PET-MAD gives the (111) surface of ErNiC2 [Amm2] a transition-state energy for splitting N2 by a learned potential, which relaxed the structures of 1.26 eV, an adsorption energy of whole N2 by a learned potential, which relaxed the structures of -1.08 eV and an energy of N2's fragments side by side by a learned potential, which relaxed the structures of 0.10 eV.
PET-MAD predicts that the (10-10) surface of CaNi3Cu2 [P6/mmm] has a transition-state energy for splitting N2 by a learned potential, which relaxed the structures of 1.02 eV, an adsorption energy of whole N2 by a learned potential, which relaxed the structures of -1.85 eV and an energy of N2's fragments side by side by a learned potential, which relaxed the structures of 0.51 eV.